At the r2SCAN with HSE06 band edges level, an oxygen vacancy in Ba3Sc4O9 in R-3m, No. 166 (Wyckoff site 18h, x = 0.16, y = 0.84, z = 0.78, growth conditions giving the lowest defect formation energy) (remark: further charges may be stable) shows a defect formation energy with EF halfway between the VBM and CBM of -1.39 eV. According to HSE06, a random alloy of Hf0.857Mo0.143S2 in P-3m1 has a computed band gap of 0.69 eV.